Computed values

PBEsol on rescaled r2SCAN geometries gives a free-standing (110) slab, 1.6 nm thick, of Ta2Si [I4/mcm] ([1-1-1] transport at 300 K, 15 atomic layers, two Ta-terminated surfaces with an as-cut outer Ta–Si interlayer distance of 0.75 Å) (remark: not checked against measurements) a width-normalised ballistic conductance for a chemical potential shift of -0.2 eV of 10.9 G₀/nm, a width-normalised ballistic conductance for a chemical potential shift of -0.1 eV of 11.5 G₀/nm, a width-normalised ballistic conductance for a chemical potential shift of +0.1 eV of 9.33 G₀/nm and a width-normalised ballistic conductance for a chemical potential shift of +0.2 eV of 8.15 G₀/nm.

PBEsol on rescaled r2SCAN geometries gives a free-standing 0.71 nm thick (001) film of Ru2Al3 [I4/mmm] (5 atomic layers, both faces Al-terminated and cut 1.26 Å above the next Ru layer, 300 K, current along [010]) (remark: not checked against measurements) a width-normalised ballistic conductance for a chemical potential shift of -0.2 eV of 5.64 G₀/nm, a width-normalised ballistic conductance for a chemical potential shift of -0.1 eV of 4.91 G₀/nm, a width-normalised ballistic conductance for a chemical potential shift of +0.1 eV of 4.35 G₀/nm and a width-normalised ballistic conductance for a chemical potential shift of +0.2 eV of 4.13 G₀/nm.

PBEsol + non-self-consistent spin-orbit coupling on rescaled r2SCAN geometries predicts that a free-standing (10-10) slab, 0.71 nm thick, of Ta2N [P-3m1] (8 atomic layers, symmetric Ta termination, as-cut d12 = 0.89 Å to the subsurface Ta layer, T = 300 K, I ∥ [1-210]) (remark: not checked against measurements; functionals differ widely on its moments) has a width-normalised ballistic conductance for a chemical potential shift of -0.2 eV of 7.74 G₀/nm, a width-normalised ballistic conductance for a chemical potential shift of -0.1 eV of 8.38 G₀/nm, a width-normalised ballistic conductance for a chemical potential shift of +0.1 eV of 6.13 G₀/nm and a width-normalised ballistic conductance for a chemical potential shift of +0.2 eV of 6.67 G₀/nm.

PBEsol on rescaled r2SCAN geometries gives a free-standing (110) slab, 2.94 nm thick, of MoSi2 [I4/mmm] (13-atomic-layer slab, ordered H adsorption on the top side at a coverage of 5.6 × 10¹⁴ atoms/cm², conduction along [1-1-1] at 300 K) (remark: not checked against measurements) a ballistic-limit G/W of 8.43 G₀/nm, a ballistic Landauer conductance per cross-sectional area G/A of 0.222 ×10¹⁵ S/m², a ballistic conductance per unit area relative to bulk of 1.43, a σ/σ_bulk in the constant relaxation time approximation with τ = τ_bulk of 0.990 and a ballistic conductance ratio G/G_clean (same crystallographic direction) of 0.932.

PBEsol + non-self-consistent spin-orbit coupling on rescaled r2SCAN geometries gives a free-standing (0001) slab, 3.02 nm thick, of MoP [P-6m2] (19-atomic-layer slab, Mo termination on both surfaces, ordered F overlayer adsorbed on the upper one at a coverage of 5.5 atoms/nm², 300 K, current ∥ [11-20]) (remark: not checked against measurements) a width-normalised ballistic conductance for a chemical potential shift of -0.2 eV of 21.3 G₀/nm, a width-normalised ballistic conductance for a chemical potential shift of -0.1 eV of 21.8 G₀/nm, a width-normalised ballistic conductance for a chemical potential shift of +0.1 eV of 21.0 G₀/nm and a width-normalised ballistic conductance for a chemical potential shift of +0.2 eV of 20.7 G₀/nm.

r2SCAN meta-GGA predicts that a free-standing (101) slab, 2.96 nm thick, of Pt2Si [I4/mmm] ([010] transport at 300 K, 27 atomic layers, two Pt-terminated surfaces with an as-cut outer Pt–Si interlayer distance of 0.82 Å) (remark: not checked against measurements) has a width-normalised ballistic conductance for a chemical potential shift of -0.2 eV of 16.1 G₀/nm, a width-normalised ballistic conductance for a chemical potential shift of -0.1 eV of 15.4 G₀/nm, a width-normalised ballistic conductance for a chemical potential shift of +0.1 eV of 15.5 G₀/nm and a width-normalised ballistic conductance for a chemical potential shift of +0.2 eV of 15.6 G₀/nm.

PBEsol + non-self-consistent spin-orbit coupling on rescaled r2SCAN geometries gives a free-standing (100) slab, 1.24 nm thick, of AlNb3 [Pm-3n] (9-layer slab, Al/Nb-terminated on both sides, transport along the lower-conductivity in-plane <100> direction at 300 K) (remark: not checked against measurements; functionals differ widely on its moments) a ballistic-limit G/W of 7.41 G₀/nm, a ballistic Landauer conductance per cross-sectional area G/A of 0.468 ×10¹⁵ S/m², a ballistic conductance per unit area relative to bulk of 0.518 and a σ/σ_bulk in the constant relaxation time approximation with τ = τ_bulk of 0.360.

PBEsol on rescaled r2SCAN geometries predicts that a free-standing (001) slab, 1.11 nm thick, of NiSi [Pnma] (16 atomic planes, both sides ending in Si 0.59 Å above the adjacent Ni plane as cut, ordered N overlayer adsorbed on the upper side at 5.9 atoms nm⁻², current in the [010] direction at 300 K) (remark: not checked against measurements) has a ballistic-limit G/W of 8.75 G₀/nm, a ballistic Landauer conductance per cross-sectional area G/A of 0.610 ×10¹⁵ S/m², a ballistic conductance per unit area relative to bulk of 1.06, a σ/σ_bulk in the constant relaxation time approximation with τ = τ_bulk of 0.750 and a ballistic conductance ratio G/G_clean (same crystallographic direction) of 1.15.

PBEsol + non-self-consistent spin-orbit coupling on rescaled r2SCAN geometries predicts that a free-standing (110) slab, 0.84 nm thick, of ZrSi2 [Cmcm] (14 atomic layers, symmetric Si termination, as-cut d12 = 0.37 Å to the subsurface Si layer, T = 300 K, I ∥ [1-10]) (remark: not checked against measurements) has a width-normalised ballistic conductance for a chemical potential shift of -0.2 eV of 3.28 G₀/nm, a width-normalised ballistic conductance for a chemical potential shift of -0.1 eV of 3.30 G₀/nm, a width-normalised ballistic conductance for a chemical potential shift of +0.1 eV of 2.69 G₀/nm and a width-normalised ballistic conductance for a chemical potential shift of +0.2 eV of 2.13 G₀/nm.

r2SCAN on rescaled PBEsol geometries predicts that a free-standing (111) slab, 0.4 nm thick, of Ni [Fm-3m] (conduction along [10-1] at 300 K, 2 atomic planes thick) (remark: not checked against measurements) has a width-normalised ballistic conductance for a chemical potential shift of -0.2 eV of 7.19 G₀/nm, a width-normalised ballistic conductance for a chemical potential shift of -0.1 eV of 7.63 G₀/nm, a width-normalised ballistic conductance for a chemical potential shift of +0.1 eV of 8.93 G₀/nm and a width-normalised ballistic conductance for a chemical potential shift of +0.2 eV of 9.58 G₀/nm.

RPBE on rescaled r2SCAN geometries gives a free-standing (110) slab, 0.43 nm thick, of Mo3Si [Pm-3n] (5 atomic layers thick, Si-terminated top and bottom, current in the [1-10] direction at 300 K) (remark: not checked against measurements) a width-normalised ballistic conductance for a chemical potential shift of +0.2 eV of 3.55 G₀/nm.

r2SCAN meta-GGA gives a free-standing (100) slab, 2.29 nm thick, of ZrN [Fm-3m] (conduction along [011] at 300 K, 10 atomic planes thick) (remark: not checked against measurements) a width-normalised ballistic conductance for a chemical potential shift of -0.2 eV of 28.3 G₀/nm, a width-normalised ballistic conductance for a chemical potential shift of -0.1 eV of 29.5 G₀/nm, a width-normalised ballistic conductance for a chemical potential shift of +0.1 eV of 31.4 G₀/nm and a width-normalised ballistic conductance for a chemical potential shift of +0.2 eV of 31.6 G₀/nm.

PBEsol + non-self-consistent spin-orbit coupling on rescaled r2SCAN geometries gives a free-standing (110) slab, 0.66 nm thick, of Al3Os2 [I4/mmm] (conduction along [1-1-1] at 300 K, 3 atomic planes thick) (remark: not checked against measurements) a ballistic-limit G/W of 4.37 G₀/nm, a ballistic Landauer conductance per cross-sectional area G/A of 0.514 ×10¹⁵ S/m², a ballistic conductance per unit area relative to bulk of 1.78 and a σ/σ_bulk in the constant relaxation time approximation with τ = τ_bulk of 1.22.

PBEsol + non-self-consistent spin-orbit coupling predicts that a free-standing (111) slab, 1.13 nm thick, of Pt [Fm-3m] (5-atomic-layer slab, ordered O adsorption on the top side at a coverage of 7.5 × 10¹⁴ atoms/cm², conduction along [1-21] at 300 K) (remark: not checked against measurements) has a ballistic-limit G/W of 15.9 G₀/nm, a ballistic Landauer conductance per cross-sectional area G/A of 1.09 ×10¹⁵ S/m², a ballistic conductance per unit area relative to bulk of 0.613, a σ/σ_bulk in the constant relaxation time approximation with τ = τ_bulk of 0.430 and a ballistic conductance ratio G/G_clean (same crystallographic direction) of 0.720.

PBEsol + non-self-consistent spin-orbit coupling on rescaled r2SCAN geometries predicts that a free-standing 3.03 nm thick (10-10) film of WC [P-6m2] (24 atomic layers, unlike faces with the top one C-terminated, 300 K, current along [0001]) (remark: not checked against measurements; functionals differ widely on its moments) has a ballistic-limit G/W of 14.7 G₀/nm, a ballistic Landauer conductance per cross-sectional area G/A of 0.378 ×10¹⁵ S/m², a ballistic conductance per unit area relative to bulk of 1.58 and a σ/σ_bulk in the constant relaxation time approximation with τ = τ_bulk of 1.32.

RPBE on rescaled r2SCAN geometries gives a free-standing (100) slab, 3.9 nm thick, of AlPt [P213] (slab of 32 atomic layers ending in Al/Pt on each side, both truncated 0.92 Å above the next Al/Pt plane, 300 K, current flow along the in-plane <100> axis of higher conductance) (remark: not checked against measurements) a ballistic-limit G/W of 9.31 G₀/nm, a ballistic Landauer conductance per cross-sectional area G/A of 0.183 ×10¹⁵ S/m², a ballistic conductance per unit area relative to bulk of 0.787 and a σ/σ_bulk in the constant relaxation time approximation with τ = τ_bulk of 0.728.